[rev-vdW-DF2] ordered MoS0.75SeTe0.25 [#6]: E_form = -0.75 eV per atom
[PBE+D3(BJ)] ordered Sn0.5Ge2.5N4 [#166] (remark: doubtful: it includes the strain energy of another functional's geometry): E_form = 0.05 eV per atom
[r2SCAN meta-GGA] TaGeSi [#8] (remark: doubtful: it includes the strain energy of another functional's geometry): E_form = -0.23 eV per atom
[revTPSS] intermetallic TiWSn4 [#43] (remark: doubtful: it includes the strain energy of another functional's geometry): E_form = -0.17 eV per atom
[PET-OMAD-S (machine-learned potential)] Pb2SiC [#187] (remark: doubtful: it includes the strain energy of another functional's geometry): E_form = 2.13 eV per atom
[DFT (PBE)] erbium iron boride (ErFe4B4) [#137]: E_form = -0.46 eV per atom
[DFT (PBEsol)] strontium manganese osmium oxide (SrMnOsO4) [#107]: E_form = -1.42 eV per atom
[PET-OMat-S (machine-learned potential)] tantalum vanadium carbide (Ta2VC3) [#15]: E_form = -0.56 eV per atom
[DFT (PBE)] zinc-blende GeC [F-43m]: E_form = 0.38 eV per atom
[r2SCAN meta-GGA] tantalum titanium silicide (TaTiSi4) [#38] (remark: doubtful: it includes the strain energy of another functional's geometry): E_form = -0.39 eV per atom
[DFT (PBEsol)] intermetallic Ag9Au5 [#156]: E_form = -0.02 eV per atom
[DFT (PBE)] TaMoGe2Si2 [Amm2]: E_form = -0.26 eV per atom
[r2SCAN+rVV10] MoReS2Te2 [#156]: E_form = -0.35 eV per atom
[MACE-MPA-0 (machine-learned potential)] GaBiO3 [R-3c]: E_form = -1.61 eV per atom
[r2SCAN meta-GGA] intermetallic AgAuCuSn [#156]: E_form = 0.07 eV per atom
[PET-OMat-S (machine-learned potential)] SnSiGe2 [Cm]: E_form = 0.06 eV per atom